Compound & Space group & System & Functional & Remark & Result & lab value \\
\hline
K2CdGeO4 & I-4 & - & SevenNet-l3i5 (machine-learned potential) & - & bulk modulus 45 GPa & - \\
PdIn & R-3m, No. 166 & - & HSE06 hybrid DFT & - & volume 18.3 Å³ per atom & - \\
Sr2CdO3 & Immm, No. 71 & - & DFT (PBEsol) & - & mean electron mass 0.31 electron masses & - \\
ZnAlInTiO6 & R3, No. 146 & - & LDA+U & - & mean electronic relative permittivity 4.834; long-wavelength refractive index (mean over directions) 2.199; birefringence (extraordinary less ordinary index) -0.127 & - \\
Ga2AlAs3 & I-4m2, No. 119 & +2% biaxial (001) strain at constant perpendicular cell length & DD-RSH-CAM & - & computed smallest direct gap 1.258 eV & - \\
CsSrCO3F & P-6m2, No. 187 & - & SevenNet-0 (machine-learned potential) & - & elastic constant C44 15.65 GPa; Poisson's ratio (Hill average) 0.296; longitudinal speed of sound in a polycrystal 4.187 km/s; transverse speed of sound in a polycrystal 2.253 km/s; elastic Debye temperature 284.5 K & - \\
GdHAt2 & P6_3/mmc, No. 194 & - & HSE06+D3(BJ) & doubtful: it includes the strain energy of another functional's geometry & energy of formation -1.41 eV per atom & - \\
BaSrPdZn & R3m, No. 160 & - & DFT (PBEsol) & - & lowest optical phonon at the zone centre (negative if imaginary) 57.14 cm⁻¹; resistivity from phonons at 300 K (in the basal plane) 30.24 μΩ cm; resistivity from phonons at 300 K (along c) 31.94 μΩ cm; electron-phonon coupling constant λ 0.214; electrons' mean free path at 300 K 11.22 nm & - \\
L12 Fe3Ga & - & -1% isotropic strain within the (001) plane & HSE06 hybrid DFT & - & lowest optical phonon at the zone centre (negative if imaginary) 179.2 cm⁻¹ & - \\
Heusler LuPd2Sn & - & [001]–[110] shear strain: +0.75% & r2SCAN meta-GGA & - & mean distance to the nearest neighbour 2.871 Å; shortest distance from Sn to its first shell of neighbours 2.867 Å; longest distance from Sn to its first shell of neighbours 2.906 Å & - \\
NiCoO2 & R-3m & +1.2% biaxial strain in the (0001) plane & DFT (PBEsol) & without LO-TO splitting & top optical phonon 724 cm⁻¹ & - \\
NaMgSb & P4/nmm, No. 129 & - & r2SCAN meta-GGA & - & computed band gap 1.49 eV & - \\
stannite Cu2CdGeSe4 & I-42m & - & r2SCAN meta-GGA & - & lattice constant a 5.774 Å; lattice constant c 11.08 Å; density 5.646 g/cm³; mean distance to the nearest neighbour 2.440 Å; shortest distance from Se to its first shell of neighbours 2.407 Å; longest distance from Se to its first shell of neighbours 2.662 Å & a = 5.749, c = 11.056 Å (stannite, 300 K), density = 5.707 g/cm³ (stannite, 300 K, X-ray) \\
YNi3Zn2 & Cmmm & - & r²SCAN-L & doubtful: it includes the strain energy of another functional's geometry & energy of formation -0.40 eV per atom & - \\
BaAgGaGe2 & I-4m2, No. 119 & - & r2SCAN meta-GGA & - & volume 22.9 Å³ per atom & - \\
MgCd2ZnO4 & Pmm2, No. 25 & - & PET-MAD-S 1.6+D3(BJ) (machine-learned potential) & - & bulk modulus 122 GPa & - \\
AgCuS & P6_3/mmc, No. 194 & - & HSE03 & - & lowest optical phonon at the zone centre (negative if imaginary) 17.05 cm⁻¹ & - \\
Hf3NbCN2 & I4mm, No. 107 & - & HSE06 hybrid DFT & - & density of states within about 0.2 eV of the Fermi level 0.295 states/eV per atom & - \\
zinc blende SnGe & - & - & PET-MAD-S 1.6 (machine-learned potential) & - & mean lattice thermal conductivity at 300 K 22.64 W/(m K); mean lattice thermal conductivity at 300 K with a single isotope of each element 24.31 W/(m K) & - \\
YSeF & P63mc & on the lattice of BiSeF & HSE06 hybrid DFT & - & computed band gap 3.50 eV & - \\
AgCu & P63/mmc & on the lattice of SnCu & BEEF-vdW & - & lowest optical phonon at the zone centre (negative if imaginary) 56.77 cm⁻¹ & - \\
MgZnHg4Se4Te2 & Cm, No. 8 & 4 GPa & PET-MAD-S 1.6 (machine-learned potential) & without LO-TO splitting & top optical phonon 306 cm⁻¹ & - \\
LaCoGe3 & I4mm, No. 107 & - & r2SCAN meta-GGA & - & density of states within about 0.2 eV of the Fermi level 0.355 states/eV per atom; Drude plasma energy (mean over directions) 3.510 eV; Drude plasma energy (in the basal plane) 3.415 eV; Drude plasma energy (along c) 3.691 eV; resistivity times mean free path, ρλ (mean over directions) 20.77 10⁻¹⁶ Ω m²; resistivity times mean free path, ρλ (in the basal plane) 23.04 10⁻¹⁶ Ω m² & - \\
BaPbZr2O6 & Imm2, No. 44 & - & MS-B86bl & - & volume 15.1 Å³ per atom & - \\